amorphous HfO₂ with 6.7×10¹⁴ OH/cm², reaction O-[C3H9Si]* + LaCp3 → O-La(C5H5)2* + [C3H9Si]C5H5 (LaCp3 = tris(cyclopentadienyl)lanthanum) at a full inhibitor layer of (dimethylamino)trimethylsilane (bound by SiMe3(NMe2) + H* → SiC3H9* + C2H7N; 2.5 per nm²), less one molecule per cell,, 1.19 nm² supercell, gas pressure 10 Pa by transition-state theory on HSE06-D3(BJ)//r2SCAN+rVV10 (remark: not checked against measurements; a spectator ligand has slipped on or left its metal; one patch of a glass that a learned potential made; with estimated vibrations) => log10 of the rate constant from the adsorbed state in s⁻¹ at 250 °C -12.1
amorphous SiO₂ with 4.1×10¹⁴ OH/cm², reaction O-H* + NiCp2 → O-Ni(C5H5)* + CpH (NiCp2 = bis(cyclopentadienyl)nickel) at a full inhibitor layer of (dimethylamino)trimethylsilane (bound by SiMe3(NMe2) + H* → SiC3H9* + C2H7N; 2.8 per nm²), 1.45 nm² supercell, gas pressure 10 Pa by transition-state theory on optB88-vdW//r2SCAN+rVV10 (remark: not checked against measurements; one patch of a glass that a learned potential made; the slab has a lower form; with estimated vibrations) => log10(net TOF / s⁻¹) at 150 °C, without competing reactions -23.5, log10(net TOF / s⁻¹) at 250 °C, without competing reactions -19.0, log10(net TOF / s⁻¹) at 350 °C, without competing reactions -15.9
bare TiN(100), reaction [C2H4S2]H* + MoO2Cl2 → [C2H4S2]MoO2Cl* + HCl at a full inhibitor layer of 1,2-ethanedithiol (bound by ethanedithiol → C2H5S2* + ½ H2; 3.4 per nm²), 1.78 nm² cell, gas at 10 Pa by transition-state theory on r2SCAN+rVV10 (remark: not checked against measurements; a higher saddle may lie on the way; an unconfirmed saddle; the reference layer relaxed to a lower form; with estimated vibrations) => log10(net TOF / s⁻¹) at 250 °C, without competing reactions 1.3, log10(net TOF / s⁻¹) at 400 °C, without competing reactions 4.1, log10(net TOF / s⁻¹) at 550 °C, without competing reactions 4.1
clean W(110) surface, reaction C5H15N2Si* → CH3* + C4H12N2Si* at a full inhibitor layer of tris(dimethylamino)(methyl)silane (bound by SiMe(NMe2)3 → SiC5H15N2* + C2H6N*; 1.3 per nm²), 1.48 nm² surface unit cell by transition-state theory on r2SCAN+rVV10 (remark: this method missed its lab check on layers' densities and losses; a higher saddle may lie on the way; the products may lie far above their lowest places; with estimated vibrations) => base-10 logarithm of the reverse rate coefficient in s⁻¹ at 250 °C 12.4